First-principles data

We ran r2SCAN on BiAgBa4 (C2/c, #15) and found that its Ba 5d projected DOS at the Fermi level (states/eV per Ba atom) is 0.77, its Ag 4d projected DOS at the Fermi level (states/eV per Ag atom) is 0.020, its Bi 6s projected DOS at the Fermi level (states/eV per Bi atom) is 0.025 and its Bi 6p projected DOS at the Fermi level (states/eV per Bi atom) is 0.17.
We ran r2SCAN on Sn6Cu6Ca (Immm, #71) and found that its Ca 3d projected DOS at the Fermi level (states/eV per Ca atom) is 0.28, its Cu 3d projected DOS at the Fermi level (states/eV per Cu atom) is 0.092, its Sn 5s projected DOS at the Fermi level (states/eV per Sn atom) is 0.10 and its Sn 5p projected DOS at the Fermi level (states/eV per Sn atom) is 0.32.
When NiCaSr (P21/m, #11) is calculated with r2SCAN+rVV10, the Sr 4d projected DOS at the Fermi level (states/eV per Sr atom) is 0.58, the Ca 3d projected DOS at the Fermi level (states/eV per Ca atom) is 0.30 and the Ni 3d projected DOS at the Fermi level (states/eV per Ni atom) is 0.72.
When PdPtCu2 (P4/mmm) is calculated with r2SCAN, the Pd 4d projected DOS at the Fermi level (states/eV per Pd atom) is 0.66, the Pt 5d projected DOS at the Fermi level (states/eV per Pt atom) is 1.05 and the Cu 3d projected DOS at the Fermi level (states/eV per Cu atom) is 0.56.
We ran r2SCAN on Ni14IrGa (Amm2) and found that its Ni 3d projected DOS at the Fermi level (states/eV per Ni atom) is 1.13, its Ir 5d projected DOS at the Fermi level (states/eV per Ir atom) is 0.75, its Ga 4s projected DOS at the Fermi level (states/eV per Ga atom) is 0.12 and its Ga 4p projected DOS at the Fermi level (states/eV per Ga atom) is 0.17.
When V3W3Al (P-1) is calculated with r2SCAN, the V 3d projected DOS at the Fermi level (states/eV per V atom) is 1.05, the W 5d projected DOS at the Fermi level (states/eV per W atom) is 0.56 and the Al 3p projected DOS at the Fermi level (states/eV per Al atom) is 0.35.
When ScAgSbS4 (Imma, #74) is calculated with r2SCAN, the Ag 4d projected DOS at the Fermi level (states/eV per Ag atom) is 0.087, the Sc 3d projected DOS at the Fermi level (states/eV per Sc atom) is 0.31, the Sb 5s projected DOS at the Fermi level (states/eV per Sb atom) is 0.44, the Sb 5p projected DOS at the Fermi level (states/eV per Sb atom) is 0.028 and the S 3p projected DOS at the Fermi level (states/eV per S atom) is 0.30.
When Zn4Au3PdLa2 (P-4m2, #115) is calculated with r2SCAN, the La 5d projected DOS at the Fermi level (states/eV per La atom) is 1.28, the La 4f projected DOS at the Fermi level (states/eV per La atom) is 0.15, the Pd 4d projected DOS at the Fermi level (states/eV per Pd atom) is 0.17, the Au 5d projected DOS at the Fermi level (states/eV per Au atom) is 0.070 and the Zn 3d projected DOS at the Fermi level (states/eV per Zn atom) is 0.009.